Within r2SCAN+U, LiFeSi2O6 clinopyroxene [P2_1/c, monoclinic] is found to have a ΔH_f of -2.68 eV atom⁻¹.
Fr3NpF7 [Cm, monoclinic] was studied in r2SCAN+U, where its ΔH_f equals -3.43 eV atom⁻¹.
Within r2SCAN, Fe14RuIr [Cmmm] is found to have a ΔH_f of -0.04 eV atom⁻¹.
Sc2Zr4Sn3N3 [C2/c, monoclinic] was studied in r2SCAN, where its ΔH_f equals -1.29 eV atom⁻¹.
Al3O3(PO4) [R3m] was studied in r2SCAN, where its ΔH_f equals -3.05 eV atom⁻¹.
PaHTeBr [R3m] was studied in r2SCAN+rVV10, where its ΔH_f equals -1.11 eV atom⁻¹.
C18H12N2NiO4 [C2/m, monoclinic] was studied in r2SCAN+rVV10, where its ΔH_f equals -0.21 eV atom⁻¹.
Within r2SCAN, Y2Ti2Co15 [R-3m, rhombohedral] is found to have a ΔH_f of -0.12 eV atom⁻¹.
Within r2SCAN+U, LaMn3Ti4O12 [Im-3, cubic] is found to have a ΔH_f of -3.00 eV atom⁻¹.
CsNpSeS [P-3m1, trigonal] was studied in r2SCAN+rVV10, where its ΔH_f equals -1.86 eV atom⁻¹.
Within r2SCAN+rVV10, Ba2AgUS5 [Cmc21] is found to have a ΔH_f of -1.78 eV atom⁻¹.
Within r2SCAN, CaCeN2 [R-3m] is found to have a ΔH_f of -1.52 eV atom⁻¹.
SrY2Rh9 [R-3m, rhombohedral] was studied in r2SCAN, where its ΔH_f equals -0.47 eV atom⁻¹.
Within r2SCAN, BaAg2In3 [C2/m] is found to have a ΔH_f of -0.35 eV atom⁻¹.
NiAsS [P21/c] was studied in r2SCAN, where its ΔH_f equals -0.37 eV atom⁻¹.
UAmS3 [Pnma] was studied in r2SCAN, where its ΔH_f equals -2.06 eV atom⁻¹.